DFT results

compound & method & length of the breaking Cl-H bond in the transition state [Å] & TS H···O distance (bond formation) [Å] & imaginary frequency of the transition state (magnitude, rigid slab) [cm-1] & Bader charge on the adsorbate in the transition state (net) [e] & zero-point energy correction to the forward activation energy [eV] \\
\hline
surface reaction HCl* + O* → OH* + Cl* on the Al/Ru-terminated RuAl(110) surface & rev-vdW-DF2 & 1.30 & 2.92 & 72 & -1.17 & 0.00 \\